Crystal	Symmetry	Case	Functional	VBM depth below vacuum [eV]
MgBaO2	Pnma, No. 62	(001)-oriented surface, thickness t = 18.0 Å	vdW-DF	4.44